{"formula": "AsLaNNi", "sg": "P4/nmm, No. 129", "xc": "DFT (r2SCAN)", "imaginary part of the dielectric constant due to interband transitions at 0.5 eV": 11, "imaginary part of the dielectric constant due to interband transitions at 0.75 eV": 15, "imaginary part of the dielectric constant due to interband transitions at 1 eV": 7.7, "imaginary part of the dielectric constant due to interband transitions at 1.25 eV": 6.1, "imaginary part of the dielectric constant due to interband transitions at 1.5 eV": 6.6, "imaginary part of the dielectric constant due to interband transitions at 2 eV": 6.2}
{"formula": "Co", "sg": "Fm-3m", "xc": "DFT (r2SCAN)", "imaginary part of the dielectric constant due to interband transitions at 3 eV": 17, "imaginary part of the dielectric constant due to interband transitions at 5 eV": 3.9}
{"formula": "CaMgSn", "sg": "P-62m, No. 189", "xc": "DFT (r2SCAN)", "imaginary part of the dielectric constant due to interband transitions at 3 eV": 15, "imaginary part of the dielectric constant due to interband transitions at 5 eV": 4.6}
{"formula": "B₂F₈In₃", "sg": "R-3m, No. 166", "xc": "DFT (r2SCAN)", "imaginary part of the dielectric constant due to interband transitions at 0.5 eV": 0.00, "imaginary part of the dielectric constant due to interband transitions at 0.75 eV": 0.02, "imaginary part of the dielectric constant due to interband transitions at 1 eV": 2.7, "imaginary part of the dielectric constant due to interband transitions at 1.25 eV": 3.8, "imaginary part of the dielectric constant due to interband transitions at 1.5 eV": 3.5, "imaginary part of the dielectric constant due to interband transitions at 2 eV": 3.2}
{"formula": "Ag₄BaIn₄", "sg": "P4₂/nmc, No. 137", "xc": "DFT (r2SCAN)", "imaginary part of the dielectric constant due to interband transitions at 0.5 eV": 118, "imaginary part of the dielectric constant due to interband transitions at 0.75 eV": 45, "imaginary part of the dielectric constant due to interband transitions at 1 eV": 34, "imaginary part of the dielectric constant due to interband transitions at 1.25 eV": 31, "imaginary part of the dielectric constant due to interband transitions at 1.5 eV": 25, "imaginary part of the dielectric constant due to interband transitions at 2 eV": 19}
{"formula": "As₂BiCa₂", "sg": "P4/mbm, No. 127", "xc": "r2SCAN+rVV10", "imaginary part of the dielectric constant due to interband transitions at 0.5 eV": 9.6, "imaginary part of the dielectric constant due to interband transitions at 0.75 eV": 27, "imaginary part of the dielectric constant due to interband transitions at 1 eV": 30, "imaginary part of the dielectric constant due to interband transitions at 1.25 eV": 38, "imaginary part of the dielectric constant due to interband transitions at 1.5 eV": 29, "imaginary part of the dielectric constant due to interband transitions at 2 eV": 16}
{"formula": "As₂GePSc₄", "sg": "P2/m, No. 10", "xc": "DFT (r2SCAN)", "imaginary part of the dielectric constant due to interband transitions at 0.5 eV": 29, "imaginary part of the dielectric constant due to interband transitions at 0.75 eV": 28, "imaginary part of the dielectric constant due to interband transitions at 1 eV": 21, "imaginary part of the dielectric constant due to interband transitions at 1.25 eV": 15, "imaginary part of the dielectric constant due to interband transitions at 1.5 eV": 12, "imaginary part of the dielectric constant due to interband transitions at 2 eV": 9.7}
{"formula": "B₃Rh₂Sc", "sg": "Cmcm, No. 63", "xc": "DFT (r2SCAN)", "imaginary part of the dielectric constant due to interband transitions at 3 eV": 17, "imaginary part of the dielectric constant due to interband transitions at 5 eV": 9.5}
{"formula": "Rh₃Sr", "sg": "R-3m, No. 166", "xc": "DFT (r2SCAN)", "imaginary part of the dielectric constant due to interband transitions at 0.5 eV": 145, "imaginary part of the dielectric constant due to interband transitions at 0.75 eV": 67, "imaginary part of the dielectric constant due to interband transitions at 1 eV": 53, "imaginary part of the dielectric constant due to interband transitions at 1.25 eV": 42, "imaginary part of the dielectric constant due to interband transitions at 1.5 eV": 36, "imaginary part of the dielectric constant due to interband transitions at 2 eV": 25}
{"formula": "CoErGe₂", "sg": "Cmcm, No. 63", "xc": "DFT (r2SCAN)", "imaginary part of the dielectric constant due to interband transitions at 0.5 eV": 41, "imaginary part of the dielectric constant due to interband transitions at 0.75 eV": 28, "imaginary part of the dielectric constant due to interband transitions at 1 eV": 20, "imaginary part of the dielectric constant due to interband transitions at 1.25 eV": 16, "imaginary part of the dielectric constant due to interband transitions at 1.5 eV": 16, "imaginary part of the dielectric constant due to interband transitions at 2 eV": 11}
{"formula": "Ni4Zn3Ga2", "sg": "C2/m", "xc": "DFT (r2SCAN)", "imaginary part of the dielectric constant due to interband transitions at 0.5 eV": 50, "imaginary part of the dielectric constant due to interband transitions at 0.75 eV": 35, "imaginary part of the dielectric constant due to interband transitions at 1 eV": 18, "imaginary part of the dielectric constant due to interband transitions at 1.25 eV": 19, "imaginary part of the dielectric constant due to interband transitions at 1.5 eV": 15, "imaginary part of the dielectric constant due to interband transitions at 2 eV": 11}
{"formula": "Ca₂IrSr", "sg": "Cmcm, No. 63", "xc": "DFT (r2SCAN)", "imaginary part of the dielectric constant due to interband transitions at 0.5 eV": 33, "imaginary part of the dielectric constant due to interband transitions at 0.75 eV": 22, "imaginary part of the dielectric constant due to interband transitions at 1 eV": 25, "imaginary part of the dielectric constant due to interband transitions at 1.25 eV": 22, "imaginary part of the dielectric constant due to interband transitions at 1.5 eV": 14, "imaginary part of the dielectric constant due to interband transitions at 2 eV": 15}
{"formula": "Mg₅Sn₆", "sg": "Immm, No. 71", "xc": "DFT (r2SCAN)", "imaginary part of the dielectric constant due to interband transitions at 3 eV": 20, "imaginary part of the dielectric constant due to interband transitions at 5 eV": 2.3}
{"formula": "AgAlCu₂Y₄", "sg": "R-3m, No. 166", "xc": "DFT (r2SCAN)", "imaginary part of the dielectric constant due to interband transitions at 3 eV": 10, "imaginary part of the dielectric constant due to interband transitions at 5 eV": 6.0}
{"formula": "CuGe₂Rh₄", "sg": "R-3m, No. 166", "xc": "DFT (r2SCAN)", "imaginary part of the dielectric constant due to interband transitions at 0.5 eV": 62, "imaginary part of the dielectric constant due to interband transitions at 0.75 eV": 32, "imaginary part of the dielectric constant due to interband transitions at 1 eV": 26, "imaginary part of the dielectric constant due to interband transitions at 1.25 eV": 18, "imaginary part of the dielectric constant due to interband transitions at 1.5 eV": 15, "imaginary part of the dielectric constant due to interband transitions at 2 eV": 17}
{"formula": "Mg₃P₂Rh₅", "sg": "P4/mbm, No. 127", "xc": "DFT (r2SCAN)", "imaginary part of the dielectric constant due to interband transitions at 0.5 eV": 49, "imaginary part of the dielectric constant due to interband transitions at 0.75 eV": 34, "imaginary part of the dielectric constant due to interband transitions at 1 eV": 34, "imaginary part of the dielectric constant due to interband transitions at 1.25 eV": 27, "imaginary part of the dielectric constant due to interband transitions at 1.5 eV": 21, "imaginary part of the dielectric constant due to interband transitions at 2 eV": 14}